The band of the Hf-N stretch of N bonded to two C and Hf (mixed with the skeletal bend at N bonded to two C and Hf; symmetric N-C stretch of CH3 bonded to N; one mode per cell) at the reacting site before the step O-Hf(C5H5)(NMe2)(OH)* + H2O → O-Hf(C5H5)(OH)2* + HNMe2 (earlier: HfCp(NMe2)3 binds at O-H and loses NMe2 as HNMe2, then H2O replaces the grafted group's NMe2 with OH, releasing HNMe2) on hydroxylated (101) face of α-cristobalite SiO₂ with 4.9 OH nm⁻² present as single silanols (in-plane cell area of 1.6 nm²) was studied in DFT (PBEsol) (remark: not checked against measurements; rough, from few k-points), where its integrated IR absorption intensity per cell, summed over both in-plane polarisations equals 61 km/mol. N₂H₄* dissociating to NH₂NH* + H* on Ru(101̄5) at 2.4 Me-amd/nm² (1.69 nm² cell, Me-amd: N,N'-dimethylacetamidinate) was studied in optB88-vdW//rev-vdW-DF2 (remark: the same calculation in rev-vdW-DF2 missed its lab check on clean surfaces' barriers; the barrier may be too high, as the path starts above the reactants' lowest state; any barrier to entering the layer is left out), where its transition-state energy referenced to the vapour-phase reactant equals -0.56 eV. Within r2SCAN on HSE06 geometries, Al on Hf's site next to interstitial Cu in monoclinic HfO2 [P21/c] (charge -1, spin 1/2, about C1 symmetry, nucleus: O with 4 Hf at 2.08 to 2.29 Å, 2.47 Å from the atom with the most spin) (remark: this charge is never the stable one) is found to have an e²qQ/h for ¹⁷O of -0.83 MHz and a local spin population from Voronoi analysis of 0.069 electrons. Within HSE06 + one-dimensional multiphonon theory, a P dopant on an O site in B4 zinc monoxide (spin state with total moment 1 μB for defect charge +4 and 0 μB for defect charge +3) (remark: it has rearranged away from the named sites; one charge is never the lowest (negative U); the same atoms are lower as another defect; an unsure charge correction; one vibration describes it poorly; from an extrapolated curve; depends on where the coupling is taken; such values missed their lab check badly, and real capture can be far faster) is found to have a direct multiphonon-emission cross section for conduction-band electron capture at 300 K, q = +4 of 5.2e-14 cm², a direct multiphonon-emission cross section for conduction-band electron capture at 150 K, q = +4 of 5e-14 cm², an electron trapping coefficient at 300 K via direct multiphonon emission, trap charge state +4 prior to capture of 1.2e-06 cm³/s and a thermal activation energy of σ_n near 300 K, electron capture at q = +4 of 0.01 eV.